* SiC [P63mc], interstitial H at the stacking fault (4,1) on (0001), 4H polytype, Zhdanov numbers counted towards the Si face, charge +1: r2SCAN (VASP) (remark: not checked against measurements; uncertain by about 0.005 eV from the potential step across the fault) ΔE_seg (most stable site in or adjacent to the polar fault vs. the side where the guest is lower in energy, < 0 if bound) 0.003 eV
* glassy InGaZnO4, metal with a share of the trapped electrons at an O vacancy holding one H (charge -1; with two electrons trapped on metals): r2SCAN ΔSCF (remark: not checked against measurements; a learned potential made the glass; without the cell's charged background, about 0.2 eV higher per unit of positive charge; some sites may ionize in a larger cell; some sites include a lasting rearrangement of the glass; most sites are probably less stable than at charge +1) Zn 2p BE shift vs. the defect-free film's Zn mean (average of 19 Zn sites) -0.05 eV, lowest Zn 2p chemical shift from the mean zinc binding energy in the defect-free film (19 sites where the atom is zinc) -0.54 eV, Zn 2p binding energy minus its mean over Zn atoms in the defect-free film, highest of 19 sites where the atom in question is Zn 0.53 eV, average Zn 2p BE shift for the 3 sites with 2 O and 1 H nearest neighbors (vs. the Zn mean in the defect-free film) 0.38 eV, avg. ΔBE(Zn 2p) (12 sites bonded to 3 O, vs. mean Zn BE of the defect-free film) -0.14 eV, avg. ΔBE(Zn 2p) (3 sites bonded to 4 O, vs. mean Zn BE of the defect-free film) -0.24 eV
* aqueous-phase ligand substitution step [Sn(HO2)(OH)5]²⁻ + H2O2 ⇄ [Sn(HO2)2(OH)4]²⁻ + H2O, ligand, in any protonation state: peroxide: LC-ωPBE-D3(BJ)/SMD//B3LYP-D4 with no outer waters (remark: not checked against measurements, and ωB97M-V/SMD's mean absolute error on binding constants is 8.1 log units) log K at 25 °C 1.6
* monoclinic HfO2 [P2_1/c], oxygen–hafnium divacancy, charge -1, spin 1/2, on the O site with 3 Hf at a mean 2.08 Å, about C1 symmetry, nucleus: O with 4 Hf at 2.14 to 2.26 Å, 2.74 Å from the atom with the most spin: DD-PBE0 on HSE06 geometries (remark: this charge is never the stable one) ¹⁷O isotropic hyperfine coupling constant -5.59 MHz, ¹⁷O axial hyperfine parameter b with A∥ = a + 2b -3.59 MHz, oxygen-17 quadrupole coupling constant (QCC) -0.78 MHz, ∫(ρ↑ − ρ↓) dV over the atom's Voronoi cell 0.018 electrons
* amorphous In-Ga-Zn oxide (In:Ga:Zn = 1:3:2), Zn atom (bonded to 5 O; to 4 O without the defect; 3.42 Å from the defect) at an O vacancy (charge +2; the missing O was bonded to 1 In and 2 Ga; nearest metals Ga at 2.3 Å, In at 2.3 Å, Ga at 2.8 Å, Ga at 3.2 Å and Ga at 3.2 Å): DFT-r2SCAN (remark: not checked against measurements; a learned potential made the glass; without the cell's charged background, about 0.2 eV higher per unit of positive charge; with the core hole its sign may differ) initial-state Zn 1s core-level binding energy shift relative to the Zn average in the defect-free film 0.07 eV, Zn 1s binding energy shift without final-state effects, relative to the same atom in the absence of the defect -0.09 eV
* quartz (SiO2) [P3_221], complex formed by P on the Si site and Mg on the Si site, charge 0, spin 1/2, about C1 symmetry, nucleus: Si with 4 O at 1.58 to 1.64 Å, 4.02 Å from the atom with the most spin: r2SCAN on HSE06 geometries (remark: HSE06, which gave the structure, may spread the hole too far; the isotropic part lacks core polarization) A_iso(²⁹Si) 10.9 MHz, axial component b of the ²⁹Si hyperfine tensor (A∥ = a + 2b) -0.85 MHz
* 5-layer MoS2 film in the AbA/BcB/CaC/AbA/BcB configuration, registry given bottom first, anions in caps: DFT (LDA) (remark: not checked against measurements) atom-averaged electrostatic potential of layer 2 minus that of layer 1 (counting from the bottom) -68.8 mV, atom-averaged electrostatic potential of layer 3 minus that of layer 2 (counting from the bottom) -82.8 mV, atom-averaged electrostatic potential of layer 4 minus that of layer 3 (counting from the bottom) -82.3 mV, atom-averaged electrostatic potential of layer 5 minus that of layer 4 (counting from the bottom) -96.5 mV
* the reaction Si(CH3)2(OC(CH3)(CHC(CH3)(O)))* → acac* + Si(CH3)2* on Mo(110), acac: acetylacetonate: harmonic transition-state theory on optB88-vdW//rev-vdW-DF2 (remark: the same calculation in rev-vdW-DF2 missed its lab check on barriers) log10 of the forward rate constant in s⁻¹ at 200 °C 12.1, log10 of the forward rate constant in s⁻¹ at 300 °C 12.2, log10 of the forward rate constant in s⁻¹ at 400 °C 12.4, base-10 logarithm of the per-site reverse rate constant in s⁻¹ at 300 °C and unit coverages 9.0
* I loss from SiBrI3* to give SiBrI2* and I* on the Si-terminated (210) facet of TiSi (axis convention b < c < a): r2SCAN+rVV10//rev-vdW-DF2 (remark: the same calculation in rev-vdW-DF2 missed its lab check; an adsorbate has partly split; it probably has a faster way to split; further bonds break past the saddle) activation energy (Ea) relative to the adsorbed reactant state 0.15 eV
* SiO2 on (001) silicon, Si dangling bond (backed by three Si, a model of the Pb1 centre) with added CH3 near the interface, depth in Si = 0.7 Å, relative to interface 2: DFT-HSE06 (remark: one site in one model; the site was built around H, so may be tight; a lower structure may be missing; not checked against measurements) passivation reaction energy (negative if exothermic) exchanging atoms with graphite and H2 molecules (Fermi level at mid-gap of Si) -1.72 eV, passivation energy with CH4, releasing 1/2 H2 (negative if exothermic, Fermi level at Si midgap) -0.35 eV
* an adlayer of atomic F on Al/Rh-terminated RhAl(110), 1.01 nm² cell: RPBE//rev-vdW-DF2 (remark: not checked against measurements; the surface itself rearranges) E_f per adsorbate at 9.9 nm⁻² (average, referenced to F2(g)) -3.22 eV
* Nb [Im-3m], substitutional Sn: PBEsol + defect scattering theory specific residual resistivity (dilute limit) 5.40 μΩ cm per at.%
* distorted cubic TaN(100) without adsorbates, surface Ta atom (bonded to 5 N, and to C of the adsorbate; 0.7 Å below the adsorbate-free surface's top heavy atom) beside reacted SiMe3(NHSiMe3) (split into C3H10NSi (on Ta) and C3H9Si (on Ta)), adsorbed at an areal density of 0.65/nm²: r2SCAN on r2SCAN+rVV10 geometries (remark: the thin slab distorts; the surface is metastable, as it has a lower form; other products may be lower) ground-state Bader charge of Ta 1.84 e, final-state Bader charge of Ta, including the core-hole charge 1.35 e
* reaction 6 Al(N(CH3)2)3(g) + 1/2 [ScCl3]2(g) → Al3Sc(s) + 3 AlCl(g) + 18 CH3NCH2(g) + 9 H2(g): ωB97M-V with measured sublimation enthalpies and rev-vdW-DF2's formation energy of the solid (remark: this method missed its lab check) change in enthalpy on reaction, ΔH, at 298 K 29.69 eV
* V_S defect in a suspended 1T-SnS2 monolayer: dielectric-dependent range-separated hybrid r2SCAN (remark: such values missed their lab check) (1-/0) defect level above the top of the valence band 3.14 eV, (1-/0) defect level below the bottom of the conduction band 0.45 eV, vacuum-referenced (0/-1) charge transition level -4.89 eV
* amorphous Si3N4 with 4.3 NH2/nm² and 4.3 NH/nm² vs amorphous SiO2 with 4.1 OH/nm², initial uptake of HfCl4 after the inhibitor acetylacetone (enol) (100 Pa; a full layer wherever it stays), at 10 Pa precursor: transition-state theory on optB88-vdW//r2SCAN+rVV10 (no better than guessing on published processes) (remark: r2SCAN+rVV10 missed its lab check on sticking probabilities; first steps on ideal surfaces, not a film's selectivity; one patch of a glass that a learned potential made; the slab has a lower form; this approach missed its lab check on selectivity; uptake on Si3N4 may be too high) log10 of the uptake rate ratio of Si3N4 to SiO2 at 250 °C -21.2, log10 of the uptake rate ratio of Si3N4 to SiO2 at 350 °C -18.7
* pristine In–O bond near the a-SiO2/a-InGaZnO4 interface (structural model 2), 0.4 Å into the amorphous SiO2 from interface 1, total charge 0, reaction: among the atoms of In-O + HCl, a step that breaks In-O, In-O and In-O and forms In-O, In-O, In-Cl and Zn-O: HISS (remark: one path at one site in one model; an end point may not be fully relaxed; may include a change elsewhere in the stack; the path dips below its end; not checked against measurements) formation energy of the final state from the neutral site and gas-phase HCl 1.04 eV
* amorphous In-Ga-Zn oxide (In:Ga:Zn = 10:1:1), O atom (bonded to 3 In; 3.95 Å from the defect) at interstitial H (charge -1; as a hydroxyl; nearest metals Zn at 2.3 Å, Ga at 2.4 Å, In at 2.6 Å, In at 2.6 Å and In at 2.9 Å): DFT-r2SCAN (remark: not checked against measurements; a learned potential made the glass; it may ionize in a larger cell; metals trap two of the electrons, and in HSE06 such forms are almost never as stable as charge +1; includes a lasting rearrangement of the glass; without the cell's charged background, about 0.2 eV higher per unit of positive charge; with the core hole its sign may differ) initial-state O 1s core-level binding energy shift relative to the O average in the defect-free film -0.07 eV, O 1s binding energy shift without final-state effects, relative to the same atom in the absence of the defect -0.08 eV
* the reaction C2H5* → C2H4* + H* on Si/Ti-terminated Ti5Si3(0001): harmonic transition-state theory on optB88-vdW//rev-vdW-DF2 (remark: the same calculation in rev-vdW-DF2 missed its lab check on barriers; the program warned about an electronic state; the barrier may be too low, as DFT didn't follow the whole path) log10 of the forward rate constant in s⁻¹ at 200 °C 5.0, log10 of the forward rate constant in s⁻¹ at 300 °C 6.3, log10 of the forward rate constant in s⁻¹ at 400 °C 7.3, base-10 logarithm of the per-site reverse rate constant in s⁻¹ at 300 °C and unit coverages -0.6
* a-Ga-Zn-O (cation ratio Ga:Zn = 1:5), O atom (neighbours Zn at 1.92 Å (which has 3 O), Zn at 1.94 Å (4 O), Zn at 1.97 Å (4 O), Zn at 2.04 Å (5 O); 2.49 Å from the defect) at interstitial H (charge 0; as H on metal; nearest metals Zn at 1.8 Å, Zn at 1.8 Å, Zn at 2.6 Å, Zn at 2.7 Å and Zn at 3.1 Å): HSE06 on r2SCAN geometries (remark: a learned potential made the glass; the structure isn't a minimum in HSE06; this form is never the stable one in HSE06) s-projected atomic spin population (PAW sphere) 0.003 electrons, on-site p spin magnetisation within the PAW radius 0.154 electrons
* aqueous [Fe(CN)6]⁴⁻, octahedral, singlet, ligand bound by 6 C; ligand, in any protonation state: cyanide: ωB97M-V/SMD//B3LYP-D4 with no outer waters IAO partial charge of Fe 0.57 e, mean IAO partial charge per coordinated CN -0.76 e
* strontium- and tin-codoped wurtzite GaN, with 12.5% and 12.5% of cation sites occupied, respectively, fully relaxed, single Ga36Sr6Sn6N48 SQS, single domain: DFT-HSE06 (remark: not checked against measurements) stiffness tensor element c11 266 GPa, stiffness tensor element c12 115 GPa, stiffness tensor element c13 94 GPa, stiffness tensor element c33 278 GPa, stiffness tensor element c44 72 GPa
* gaseous TeCl(NMe2)⁺, doublet, cation of: chloro(dimethylamido)tellurium: ωB97X-D3(BJ) distance between Te and Cl 2.258 Å, distance between Te and N 1.948 Å, chlorine–tellurium–nitrogen angle 99 degrees
* NiCl2 (10-14) surface, reaction Ni* + 2 Cl* + Hdmae(g) → Ni vacancy + NiCl(dmae)(g) + HCl(g) (dmae = 2-dimethylaminoethoxide) at a top Ni atom (originally bonded to 5 Cl), in-plane supercell area: 1.44 nm2: r2SCAN+rVV10 (remark: this method missed its lab check on which materials etch) overall reaction energy, normalized per atom removed 3.02 eV
* free-standing α-Ga2O3 in the corundum structure (R-3c, (0001) slab, thickness = 4 cation layers), indices defined for lattice constants 5.0, 5.0, 13.4 Å, nothing adsorbed: one-shot HSE06 on r2SCAN+rVV10 orbitals and geometries (remark: not checked against measurements) surface energy per unit area (mean of both faces) 1.1 J/m^2, energy relative to the bulk β (C2/m) phase 432.0 meV per cation, energy of the crystal that it was cut from relative to the bulk β (C2/m) phase 72.4 meV per cation
* elementary step CCN* → CN* + C* on NiSi2(111) with Si termination: harmonic transition-state theory on r2SCAN+rVV10//rev-vdW-DF2 (remark: the same calculation in rev-vdW-DF2 missed its lab check on barriers) log10 of the forward rate constant in s⁻¹ at 200 °C -10.0, log10 of the forward rate constant in s⁻¹ at 300 °C -5.8, log10 of the forward rate constant in s⁻¹ at 400 °C -2.8, base-10 logarithm of the per-site reverse rate constant in s⁻¹ at 300 °C and unit coverages 5.2
* formation of V(NH2)(OH)Cl3 from VOCl3 and NH3 via gas-phase addition: PW6B95-D3(BJ)//ωB97X-D3(BJ) (remark: not checked against measurements) enthalpy change from reactants to products at 298 K 88.4 kJ/mol
* gas-phase dissociation CoMe → Co + CH3: CCSD(T)//ωB97X-D3(BJ) (remark: not checked against measurements; spin-contaminated) bond cleavage energy at 0 K 2.55 eV
* SrF2 (bulk) [Fm-3m], etch reaction SrF2(s) + 2 H2(g) → SrH2(g) + 2 HF(g): ωB97M-V//r2SCAN+rVV10 (remark: only r2SCAN+rVV10 has a lab check's verdict) overall reaction energy, normalized per atom removed 9.01 eV
* amorphous hydrogenated silicon nitride (SiN:H) with 20 atomic percent hydrogen (simulation cell Si44N62H26), reaction Si-N + H2 → Si-H + H-N of one molecule with one Si-N bond, attack on the Si of one SiN4 unit, at a 1.78 Å bond selected for a low-lying product, leaving N shared by 3 Si at 124° and 124° to that bond: r2SCAN on r2SCAN+rVV10 geometries (remark: the same calculation in r2SCAN+rVV10 missed its lab check on reaction energies; the glass is a bond-switching model) ΔEr with respect to the isolated gas molecule and the empty glass host (exothermic if < 0) -0.60 eV
* (011) twin interface in TiSi2 (C54 structure), axis convention a < b < c (shortest to longest): DFT-PBEsol (remark: not checked against measurements) separation work 4.16 J/m^2
* clean W(110) surface, surface W atom (bonded to 10 W, and to O of the adsorbate; 0.1 Å above the adsorbate-free surface's top heavy atom; one of 2 alike) beside intact adsorbed tricarbonyl(2,3-dimethylbutadiene)ruthenium, adsorbed at an areal density of 0.88/nm²: PBEsol ΔSCF on r2SCAN+rVV10 geometries (remark: its lab check passed, but had no case like this; at best metastable, as a reacted form is lower) binding energy Eb of the tungsten 4f7/2 level with respect to the Fermi energy after calibration to one experimental line 31.37 eV, ΔEB(W 4f7/2) relative to the substrate line -0.03 eV